According to HSE, NbGa [Cmcm] (under biaxial strain of -1.5% in the (010) plane, other dimensions fixed) has a computed energy band gap of 0.00 eV.
At the GAM level, RbNa2CuO2 [I4/mmm] (remark: doubtful: it relaxed to a cell whose proportions differ from the given one's by over 8%) shows a computed energy band gap of 1.38 eV.
At the optB88-vdW level, ZrV2C2 [R-3m] shows a computed energy band gap of 0.00 eV.
At the TM level, CaMgVI6 [P312] shows a computed energy band gap of 1.92 eV.
According to GGA-PBEsol, YScO4 [Cm] (biaxial ε_∥ = +1%, (010) plane) has a computed energy band gap of 3.51 eV.
At the HSE level, WCo5 [P-62m] (at the lattice parameters of CuCo5) shows a computed energy band gap of 0.00 eV.
According to r2SCAN+D3(BJ), Ti2Sn3S7Se3 [P3m1] (-1.5% uniaxial deformation along [11-20]) has a computed energy band gap of 0.18 eV.
At the HISS level, Pd2CuSn4 [R-3m] (external pressure of 2 GPa) shows a computed energy band gap of 0.00 eV.
According to GW (G₀W₀@HSE06), AgCNSe [Pnnm] has a computed energy band gap of 3.72 eV.
At the GFN1-xTB (tight binding) level, Cu2ZnCl4 [I-42m] shows a computed energy band gap of 2.74 eV.
At the HISS level, BaCa2Br6 [P-31m] shows a computed energy band gap of 6.46 eV.
According to HSE, CaZnSn [P6_3/mmc] has a computed energy band gap of 0.00 eV.
According to HISS, Sn3S2Se2Te2 [P3m1] (on the lattice of Pt3S2Se2Te2) has a computed energy band gap of 0.00 eV.
According to GLLB-SC, ZrSnO4 [I-4m2] (biaxial ε_∥ = +2.4%, (001) plane) has a computed energy band gap of 5.63 eV.
At the HSE level, Al2Zr2O7 [Fd-3m] shows a computed energy band gap of 1.09 eV.
According to HSE, Cu6S2Se [I4/mmm] has a computed energy band gap of 0.16 eV.
At the HSE level, Ag2HfCl6 [R-3] shows a computed energy band gap of 4.46 eV.
At the LDA level, GaAl5P6 [Pmm2] shows a computed energy band gap of 1.41 eV.
According to LDA, Hf3ZrN [Pm-3m] has a computed energy band gap of 0.00 eV.
At the r2SCAN+rVV10 level, TiAu5 [Cmmm] shows a computed energy band gap of 0.00 eV.
According to HSE, Pd4AuGaP [P4/mmm] has a computed energy band gap of 0.00 eV.
At the HISS level, TiPd2Sn [P4/mmm] shows a computed energy band gap of 0.00 eV.
According to HSE, ZrCoNiSi2 [I-4m2] (+2% strain along the [001] axis, no transverse cell relaxation) has a computed energy band gap of 0.00 eV.
At the HSE06+D3(BJ) level, BSe [R-3m] (biaxial ε_∥ = -1%, (0001) plane) shows a computed energy band gap of 2.76 eV.